Computed values

When AgCu5 (Amm2) is calculated with MACE-MPA-0 (machine-learned potential), the lowest optical phonon frequency at Γ (imaginary shown as negative) is 69.15 cm⁻¹.
When TiMoSe4 (Cm) is calculated with rVV10, the lowest optical phonon frequency at Γ (imaginary shown as negative) is 85.41 cm⁻¹.
We ran PET-OMat-S+D3(BJ) (machine-learned potential) on AgHg2BSe4 (I-4) and found that its lowest optical phonon frequency at Γ (imaginary shown as negative) is 15.43 cm⁻¹.
When WPt8 (I4/mmm) is calculated with EAM (force field), the lowest optical phonon frequency at Γ (imaginary shown as negative) is 77.29 cm⁻¹.
We ran MACE-MPA-0 (machine-learned potential) on Ti6Pb2O (P-3m1) and found that its lowest optical phonon frequency at Γ (imaginary shown as negative) is 72.60 cm⁻¹.
We ran GGA-PBEsol on Ru2IrCuAl2 (P4/mmm) and found that its lowest optical phonon frequency at Γ (imaginary shown as negative) is 107.6 cm⁻¹.
We ran LDA on In4AlP5 (I-4m2) and found that its lowest optical phonon frequency at Γ (imaginary shown as negative) is 55.33 cm⁻¹.
When MgPt2Ni (I4/mmm) is calculated with SevenNet-l3i5 (machine-learned potential), the lowest optical phonon frequency at Γ (imaginary shown as negative) is 102.9 cm⁻¹.
We ran rVV10 on AgSeO3 (P21/m) and found that its lowest optical phonon frequency at Γ (imaginary shown as negative) is 29.41 cm⁻¹.
We ran MACE-MPA-0 (machine-learned potential) on MgPtIn4 (I4/mcm) and found that its lowest optical phonon frequency at Γ (imaginary shown as negative) is 53.64 cm⁻¹.
When Au2In6Sn (P-3m1) is calculated with SevenNet-0 (machine-learned potential), the lowest optical phonon frequency at Γ (imaginary shown as negative) is 17.90 cm⁻¹.
When CrIr2Zn (P4/mmm) is calculated with GGA-PBEsol, the lowest optical phonon frequency at Γ (imaginary shown as negative) is 102.2 cm⁻¹.
We ran GGA-PBEsol on Rb2NaRhBr6 (P-3m1) and found that its lowest optical phonon frequency at Γ (imaginary shown as negative) is 19.87 cm⁻¹.
When Y6RuRh5 (Cmmm) is calculated with PET-OMat-S (machine-learned potential), the lowest optical phonon frequency at Γ (imaginary shown as negative) is 81.84 cm⁻¹.
When InSbSTe2 (Pm) is calculated with rVV10, the lowest optical phonon frequency at Γ (imaginary shown as negative) is 34.41 cm⁻¹.
When SrPtIn (P213) is calculated with GGA-PBEsol, the lowest optical phonon frequency at Γ (imaginary shown as negative) is 38.19 cm⁻¹.
When Fe4Co3Pd (I4/mmm) is calculated with PET-OMat-S (machine-learned potential), the lowest optical phonon frequency at Γ (imaginary shown as negative) is 124.8 cm⁻¹.
We ran GGA-PBEsol on Sr2NiCu (R3m) and found that its lowest optical phonon frequency at Γ (imaginary shown as negative) is 75.06 cm⁻¹.
When W4Ni9 (R-3m) is calculated with PET-OMat-S (machine-learned potential), the lowest optical phonon frequency at Γ (imaginary shown as negative) is 74.68 cm⁻¹.
We ran GGA-PBEsol on SrCaAuAg (F-43m) and found that its lowest optical phonon frequency at Γ (imaginary shown as negative) is 50.09 cm⁻¹.
When Sn2SSe3 (Pmn21) is calculated with PET-OMat-S+D3(BJ) (machine-learned potential), the lowest optical phonon frequency at Γ (imaginary shown as negative) is 24.65 cm⁻¹.
We ran PET-OMAD-S (machine-learned potential) on Zr2WGe2 (P4/mbm) and found that its lowest optical phonon frequency at Γ (imaginary shown as negative) is 90.94 cm⁻¹.
We ran GGA-PBEsol on RbAuS2 (P4/mbm) and found that its lowest optical phonon frequency at Γ (imaginary shown as negative) is 26.84 cm⁻¹.
We ran GGA-PBEsol on LaY4P5 (Immm) and found that its lowest optical phonon frequency at Γ (imaginary shown as negative) is 81.00 cm⁻¹.